When negative charge carriers (e⁻) in NdSb (space group Fm-3m) is calculated with HSE06, the Seebeck coefficient at 900 K (doping 1e+18 per cm³) is -9 μV/K, the Seebeck coefficient at 900 K (doping 1e+19 per cm³) is -9 μV/K, the Seebeck coefficient at 900 K (doping 1e+20 per cm³) is -12 μV/K and the Seebeck coefficient at 900 K (doping 1e+21 per cm³) is -26 μV/K. We ran r²SCAN + SOC on electrons in La2Hf2O5S2 (space group I4/mmm) and found that its Seebeck coefficient at 900 K (doping 1e+18 per cm³) is -586 μV/K, its Seebeck coefficient at 900 K (doping 1e+19 per cm³) is -388 μV/K, its Seebeck coefficient at 900 K (doping 1e+20 per cm³) is -190 μV/K and its Seebeck coefficient at 900 K (doping 1e+21 per cm³) is -39 μV/K. When p-type carriers in MgHgSi2As4 (space group I-4) is calculated with r²SCAN + SOC (remark: The undoped crystal's own electrons and holes change the coefficient by 10 μV/K or more up to 10¹⁸ per cm³ at 900 K, and the second set's often at heavier doping and lower temperature too. Those values hang on the gap, and on giving electrons and holes the same relaxation time. r2SCAN usually makes a gap too narrow. HSE06 gives these bands a gap of 1.46 eV), the Seebeck coefficient at 900 K (doping 1e+18 per cm³) is 710 μV/K, the Seebeck coefficient at 900 K (doping 1e+19 per cm³) is 528 μV/K, the Seebeck coefficient at 900 K (doping 1e+20 per cm³) is 335 μV/K and the Seebeck coefficient at 900 K (doping 1e+21 per cm³) is 159 μV/K. When negative charge carriers (e⁻) in ZrGeTeSe3 (space group Cmc2_1) is calculated with r²SCAN + SOC (remark: The undoped crystal's own electrons and holes change the coefficient by 10 μV/K or more up to 10¹⁸ per cm³ at 600 K and up to 10¹⁹ at 900 K, and the second set's often at heavier doping and lower temperature too. Those values hang on the gap, and on giving electrons and holes the same relaxation time. r2SCAN usually makes a gap too narrow. HSE06 gives these bands a gap of 0.86 eV), the Seebeck coefficient at 900 K (doping 1e+18 per cm³) is -59 μV/K, the Seebeck coefficient at 900 K (doping 1e+19 per cm³) is -354 μV/K, the Seebeck coefficient at 900 K (doping 1e+20 per cm³) is -260 μV/K and the Seebeck coefficient at 900 K (doping 1e+21 per cm³) is -92 μV/K. When electrons in Cu2TiTe3 (space group C2/m) is calculated with r²SCAN + SOC (remark: The undoped crystal's own electrons and holes change the coefficient by 10 μV/K or more up to 10²⁰ per cm³ at 300 K, up to 10²⁰ at 600 K and up to 10²¹ at 900 K, and the second set's often at heavier doping and lower temperature too. Those values, of which some even have their sign reversed, hang on the overlap, and on giving electrons and holes the same relaxation time. r2SCAN can close a real gap. HSE06 gives these bands a gap of 0.32 eV), the Seebeck coefficient at 900 K (doping 1e+18 per cm³) is 30 μV/K, the Seebeck coefficient at 900 K (doping 1e+19 per cm³) is 27 μV/K, the Seebeck coefficient at 900 K (doping 1e+20 per cm³) is -2 μV/K and the Seebeck coefficient at 900 K (doping 1e+21 per cm³) is -69 μV/K. When negative charge carriers (e⁻) in BeCN2 (space group I-4m2) is calculated with r²SCAN + SOC, the Seebeck coefficient at 900 K (doping 1e+18 per cm³) is -725 μV/K, the Seebeck coefficient at 900 K (doping 1e+19 per cm³) is -527 μV/K, the Seebeck coefficient at 900 K (doping 1e+20 per cm³) is -333 μV/K and the Seebeck coefficient at 900 K (doping 1e+21 per cm³) is -168 μV/K. We ran HSE06 + SOC on p-type carriers in Ag2GeTe3 (space group Cmc2_1) and found that its Seebeck coefficient at 900 K (doping 1e+18 per cm³) is 38 μV/K, its Seebeck coefficient at 900 K (doping 1e+19 per cm³) is 325 μV/K, its Seebeck coefficient at 900 K (doping 1e+20 per cm³) is 221 μV/K and its Seebeck coefficient at 900 K (doping 1e+21 per cm³) is 88 μV/K. When negative charge carriers (e⁻) in Ca4MgAl2Si3O14 (space group P1) is calculated with r²SCAN + SOC, the Seebeck coefficient at 900 K (doping 1e+18 per cm³) is -544 μV/K, the Seebeck coefficient at 900 K (doping 1e+19 per cm³) is -347 μV/K and the Seebeck coefficient at 900 K (doping 1e+20 per cm³) is -164 μV/K. We ran HSE06 + SOC on negative charge carriers (e⁻) in TlBSe3 (space group Cc) and found that its Seebeck coefficient at 900 K (doping 1e+18 per cm³) is -603 μV/K, its Seebeck coefficient at 900 K (doping 1e+19 per cm³) is -407 μV/K, its Seebeck coefficient at 900 K (doping 1e+20 per cm³) is -223 μV/K and its Seebeck coefficient at 900 K (doping 1e+21 per cm³) is -83 μV/K. When holes in Li2P2S6 (space group C2/m) is calculated with r²SCAN + SOC, the Seebeck coefficient at 900 K (doping 1e+18 per cm³) is 762 μV/K, the Seebeck coefficient at 900 K (doping 1e+19 per cm³) is 564 μV/K, the Seebeck coefficient at 900 K (doping 1e+20 per cm³) is 367 μV/K and the Seebeck coefficient at 900 K (doping 1e+21 per cm³) is 182 μV/K. When holes in MgCdZn2Se4 (space group I-42m) is calculated with r²SCAN + SOC, the Seebeck coefficient at 900 K (doping 1e+18 per cm³) is 703 μV/K, the Seebeck coefficient at 900 K (doping 1e+19 per cm³) is 505 μV/K, the Seebeck coefficient at 900 K (doping 1e+20 per cm³) is 311 μV/K and the Seebeck coefficient at 900 K (doping 1e+21 per cm³) is 146 μV/K. When p-type carriers in Heusler Ru2TiSn (space group Fm-3m) is calculated with r²SCAN + SOC (remark: The undoped crystal's own electrons and holes change the coefficient by 10 μV/K or more up to 10¹⁹ per cm³ at 300 K, up to 10¹⁹ at 600 K and up to 10²⁰ at 900 K, and the second set's often at heavier doping and lower temperature too. Those values hang on the gap, and on giving electrons and holes the same relaxation time. HSE06 gives these bands a gap of 0.66 eV), the Seebeck coefficient at 900 K (doping 1e+18 per cm³) is 74 μV/K, the Seebeck coefficient at 900 K (doping 1e+19 per cm³) is 78 μV/K and the Seebeck coefficient at 900 K (doping 1e+20 per cm³) is 104 μV/K.